Simulation summary

[r2SCAN] Ga2O3 (gallia) (C2/m, #12), mode I cleavage on (-201), prototype: β-Ga2O3, cell: b < c < a, beta = 104°, cut: corrugated, interlock: 0.03 Å, termination: Ga/Ga: longitudinal modulus along the plane normal = 294 GPa
[r2SCAN] SiC (P63mc), cleavage on the (01-12) plane, 4H polytype, a cut that shares one atomic plane's atoms between the two sides, with C outermost on both sides: longitudinal modulus along the plane normal = 485 GPa